First-principles data

When the hydrogen interstitial (H_i) in alpha-quartz silica [P3_221] (net charge -1 e) is calculated with DFT-r2SCAN, the Bader atomic charge at a single Si site (distance to defect centre: 2.8 Å) is 3.22 e, the Bader atomic charge at a single O site (distance to defect centre: 2.9 Å) is -1.62 e, the Bader atomic charge at a single Si site (distance to defect centre: 3.0 Å) is 3.23 e, the Bader atomic charge at a single Si site (distance to defect centre: 3.1 Å) is 3.23 e, the Bader atomic charge at a single O site (distance to defect centre: 3.2 Å) is -1.62 e and the Bader atomic charge at a single O site (distance to defect centre: 3.3 Å) is -1.60 e.